Simulation summary

BEEF-vdW predicts that a neutral vacancy on the O sublattice (3-fold site) in bismuth vanadate (Pnna) (48-atom supercell, referenced to the pure elements) (remark: doubtful: it includes the strain energy of another functional's geometry) has a formation energy of 3.4 eV. r²SCAN predicts that a neutral As antisite on the P site (site 1 of 2) in Al3BP2As2 (R3m) (32-atom supercell, referenced to the pure elements) has a formation energy of 0.4 eV. MACE-MPA-0 (machine-learned potential) predicts that a neutral Sc vacancy in ScCo2 (Fd-3m) (24-atom cell, Sc-rich) has a formation energy of 2.5 eV. r²SCAN gives a neutral Mg antisite on the S site in NaMgSO4F (C2/c) (32-atom supercell, referenced to the pure elements) a formation energy of 6.4 eV. OFR2 predicts that a neutral Au antisite on the Cu site in RhAuCu4 (F-43m) (24-atom supercell, referenced to the pure elements) (remark: doubtful: it includes the strain energy of another functional's geometry) has a formation energy of 0.5 eV. r²SCAN predicts that a neutral B interstitial in PuOsB4 (Cmmm) (24-atom supercell, referenced to the pure elements) (remark: not the ground state; doubtful: it includes the strain energy of another functional's geometry) has a formation energy of 3.4 eV. PBEsol gives a neutral Al antisite on the Ga site (site 2 of 7) in Ga7AlAsSb7 (R3m) (48-atom supercell, referenced to the pure elements) a formation energy of 0.0 eV. HSE06 gives a neutral vacancy on the Ga sublattice (site 4 of 6) in InGa6As3Sb4 (Imm2) (28-atom supercell, referenced to the pure elements) (remark: doubtful: it includes the strain energy of another functional's geometry) a formation energy of 3.9 eV. r²SCAN predicts that a neutral vacancy on the Ga sublattice (site 1 of 2) in MgGa3 (I4/mmm) (36-atom supercell, Mg-rich conditions) has a formation energy of 0.1 eV. vdW-DF3-opt2 gives a neutral vacancy on the Bi sublattice (site 1 of 2) in Pd3Bi (Pmma) (32-atom supercell, Bi-rich conditions) (remark: doubtful: it includes the strain energy of another functional's geometry) a formation energy of 2.7 eV. PBEsol gives a neutral Sb interstitial in Sn4Sb3Te (Cmmm) (32-atom supercell, referenced to the pure elements) a formation energy of 1.8 eV. MACE-MPA-0 (machine-learned potential) predicts that a neutral Ga vacancy in Ca4CuGa (I422) (24-atom cell, from the pure elements) has a formation energy of 1.1 eV.